[PBEsol + Landauer transport] P substituting for Ti at the (113) twin boundary in C54 TiSi2, 1.4 solute atoms per nm², with a the shortest axis and c the longest (remark: the same calculation in r2SCAN missed its lab check on pure metals' clean boundaries; may not be converged): specific resistance added to the clean boundary's = 0.52 fΩ m², specific resistance = 2.17 fΩ m², mean electron reflection probability = 56.6 %, Landauer conductance per area = 0.2605 ×10¹⁵ S/m²
[LAK on r²SCAN geometries] amorphous In-Ga-Zn-O (In:Ga:Zn = 3:1:2), Zn atom (bonded to 4 O; 2.37 Å from the defect) at an O vacancy holding two H (charge +2; as one H on metal and a hydroxyl; the missing O was bonded to 1 In, 1 Ga and 2 Zn; nearest metals Zn at 1.7 Å, Ga at 2.0 Å, Zn at 2.1 Å, In at 3.0 Å and Ga at 3.4 Å) (remark: such values missed their lab check; a learned potential made the glass; includes a lasting rearrangement of the glass): quadrupole coupling C_Q of ⁶⁷Zn = -22.6 MHz
[rev-vdW-DF2] reaction 2 MoOCl3(g) + 2/3 B2H6(g) → Mo(s) + MoO2Cl2(g) + 4/3 BCl3(g) + 2 H2(g) (remark: this method missed its lab check, putting depositions too far uphill): electronic reaction energy = -1.52 eV, reaction free energy with each gas at 1 bar (200 °C) = -2.30 eV, reaction free energy with each gas at 1 bar (300 °C) = -2.41 eV, reaction free energy with each gas at 1 bar (400 °C) = -2.53 eV
[HSE06 on r²SCAN geometries] amorphous In-Ga-Zn oxide (In:Ga:Zn = 2:1:2), O atom (bonded to 2 In and 1 Zn; 3.95 Å from the defect) at an O vacancy (charge +2; the missing O was bonded to 2 In and 1 Zn; nearest metals In at 2.3 Å, In at 2.4 Å, Zn at 2.8 Å, In at 2.8 Å and In at 3.1 Å) (remark: such values missed their lab check; a learned potential made the glass): quadrupole coupling C_Q of ¹⁷O = 4.12 MHz
[PBE0-D3(BJ)//ωB97X-D3(BJ)] gas-phase EI fragmentation pathway GeH(CF3) + e⁻ → Ge(CF3) + H⁺ + 2e⁻ (remark: not checked against measurements): thermochemical threshold energy at 0 K = 16.45 eV
[transition-state theory on ωB97M-V//r²SCAN+rVV10] α-cristobalite SiO2(101) with 4.9 single silanols per nm², reaction O-Hf(NEtMe)2(OH)* + H2O → O-Hf(NEtMe)(OH)2* + HNEtMe (co-reactant's ligand exchange; following O-H* + Hf(NEtMe)4 → O-Hf(NEtMe)3* + HNEtMe and then O-Hf(NEtMe)3* + H2O → O-Hf(NEtMe)2(OH)* + HNEtMe; the grafted Hf is bonded to one O and one OH of the surface), 1.63 nm² cell (remark: r2SCAN+rVV10 missed its lab check on barriers; a lower path may exist): log10 of the rate of crossing the barrier in s⁻¹ (from the gas at 1 Torr, per free site, 100 °C) = 4.9, log10 of the rate of crossing the barrier in s⁻¹ (from the gas at 1 Torr, per free site, 200 °C) = 4.2, log10 of the rate of crossing the barrier in s⁻¹ (from the gas at 1 Torr, per free site, 300 °C) = 3.7, log10 of the rate of crossing the barrier in s⁻¹ (from the gas at 1 Torr, per free site, 400 °C) = 3.4, log10 of the rate constant of crossing the barrier in s⁻¹ (from the adsorbed state, 100 °C) = 6.5, log10 of the rate constant of crossing the barrier in s⁻¹ (from the adsorbed state, 200 °C) = 7.7
[rev-vdW-DF2] Sb adatom on free-standing monolayer 2H-MoS2 (remark: such values missed their lab check): transition level above valence band (+1/0) = 0.51 eV, transition level below conduction band (+1/0) = 1.22 eV, transition level relative to the vacuum level (+1/0) = -5.65 eV, transition level above valence band (0/-1) = 1.72 eV, transition level below conduction band (0/-1) = 0.00 eV, transition level relative to the vacuum level (0/-1) = -4.44 eV
[DFT-HSE06] Cu2 O1 (space group Pn-3m, cubic), interstitial tungsten (remark: the guest may have taken a host atom's site; this charge state isn't settled): distance from the W atom to its nearest neighbour, O (charge +3) = 1.82 Å
[B2GP-PLYP-D3(BJ)//ωB97X-D3(BJ)] gas-phase dissociative electron attachment e⁻ + Ta(NtBu)Br → TaBr⁻ + NtBu (remark: not checked against measurements; a ground state's spin is unsure): thermochemical threshold energy at 0 K = 5.06 eV
[PBEsol on HSE06 geometries] zincblende SiGe, complex of a phosphorus-on-silicon substitution and interstitial hydrogen, an ordered alloy, charge +1, spin 1/2, about C3v symmetry, nucleus: Ge with 4 Si at 2.39 to 2.40 Å, 3.62 Å from the atom with the most spin, mean of 3 alike (remark: this charge is never the stable one): net spin on the atom (in its Voronoi cell) = 0.023 electrons
[r²SCAN on HSE06 geometries] Hf1 O4 Si1 (space group I41/amd, tetragonal), phosphorus-on-silicon substitution, charge 0, spin 1/2, about C2 symmetry, nucleus: Hf with 8 O at 2.11 to 2.27 Å, 3.5 Å from the atom with the most spin, mean of 2 alike (remark: this charge is never the stable one): net spin on the atom (in its Voronoi cell) = 0.009 electrons
[DFT-HSE06] tetragonal ZrO2:Ga,Nb (P42/nmc, 6.25% Ga and 6.25% Nb relative to all cations), stress-free, one quasi-random Zr28Ga2Nb2O64 cell (remark: not checked against measurements; the tetragonal cell is distorted, and is tetragonal only on average): calculated band gap (counting any defect levels) = 4.9 eV
[r²SCAN+rVV10] layered hexagonal (held flat) Ga0.75Sc0.25N with Gd on 8.33% of the cation sites, stress-free, one quasi-random Ga32Sc12Gd4N48 cell (remark: not checked against measurements): lattice constant a = 3.477 Å, lattice constant c = 4.627 Å
[DFT-r2SCAN] amorphous InGaZnO4 (cooled at 270 K/ps), In atom (with a share of the trapped electrons; neighbours O at 2.12, 2.15, 2.30 and 2.31 Å; nearest metal Zn at 2.66 Å; 1.88 Å from the defect) at an O vacancy holding one H (charge -1; as H on metal; the missing O was bonded to 2 In, 1 Ga and 1 Zn; nearest metals In at 1.9 Å, Ga at 1.9 Å, Zn at 2.0 Å, In at 2.7 Å and Ga at 3.6 Å) (remark: such values missed their lab check, which had only other elements; a learned potential made the glass; it may ionize in a larger cell; metals trap two of the electrons, and in HSE06 such forms are almost never as stable as charge +1): quadrupole coupling C_Q of ¹¹⁵In = -363 MHz, field-gradient asymmetry η = 0.40
[r²SCAN+rVV10] P42/nmc-phase ZrO2 whose cation sites are 6.25% Ga and whose O sites are 1.56% vacant, the vacancies compensating the dopant, stress-free, one quasi-random Zr30Ga2O63 cell (remark: not checked against measurements): mean optical permittivity = 5.03
[DFT-r2SCAN] polar orthorhombic HfO2 (space group 29) with a cation-site Ce fraction of 6.25%, (111) film at -3% biaxial strain, one quasi-random Hf30Ce2O64 cell, single domain, axis 1 the long one and 3 along the polarization as counted from fluorite (remark: not checked against measurements): elastic constant C44 = 94 GPa, elastic constant C55 = 96 GPa, elastic constant C66 = 138 GPa